DFT results

r²SCAN predicts that Y substituting for Zr (next to 4 Co and 3 Ni) in Zr4CoNi3 (Pmm2) (1 in 16) has a density of states within about 0.4 eV of the Fermi level of 0.744 states/eV per atom.
HSE gives the point defect Pd_Al in Cr3Si-type AlNb3 (sublattice concentration 1/16) (remark: doubtful: the cell isn't fully relaxed) a substitution energy of -0.34 eV.
GGA-PBEsol predicts that a (001)-oriented rock salt CTh surface (#225) (thickness t = 5.3 Å) has a density of states within about 0.2 eV of the Fermi level of 0.281 states/eV per atom.
optPBE-vdW predicts that a (100)-oriented Pt2RhZn surface (#139) (thickness t = 3.8 Å) (remark: doubtful: it includes the strain energy of another functional's geometry) has a surface energy of 1.83 J/m2.
GGA-PBEsol gives a (110)-oriented N5Sc4Ti surface (#139) (thickness t = 6.6 Å) a surface energy of 1.35 J/m2.
DFT-LDA gives the point defect Fe_In (next to 2 In and 10 Sr) in In3O2Sr7 (#10) (sublattice concentration 1/6) a density of states within about 0.4 eV of the Fermi level of 0.644 states/eV per atom, a spin polarisation near the Fermi level of -23.90 %, a net spin moment of the cell of 3.18 μB and a largest spin moment on one atom of 2.820 μB.
r2SCAN+rVV10 predicts that a (001)-oriented H4K2Mg surface (#139) (thickness t = 13.4 Å) has an electron affinity of 0.46 eV.
BEEF-vdW predicts that the point defect Al_In (site 3 of 3) in Ga3In3P2Sb4 (#8) (sublattice concentration 1/9) (remark: doubtful: it includes the strain energy of another functional's geometry) has a substitution energy of -0.49 eV.